| crystal | symmetry | functional | remark | result |
|---|---|---|---|---|
| (103) Be5Sb2Te4 surface | I-4m2 | r²SCAN+rVV10 | may be polar | γ_surf 0.71 J m-2 |
| La2GaAlO6 | R-3 | r²SCAN | - | formation energy per atom -3.29 eV per atom |